Compound; Symmetry; Method; Lowest optical phonon at the zone centre (negative if imaginary) [cm⁻¹]; Resistivity from phonons at 300 K (in the basal plane) [μΩ cm]; Resistivity from phonons at 300 K (along c) [μΩ cm]; Electron-phonon coupling constant λ; Electrons' mean free path at 300 K [nm]
tetragonal BaMgAg₂Al; I-4m2; r²SCAN; 78.19; 18.50; 50.85; 0.440; 6.854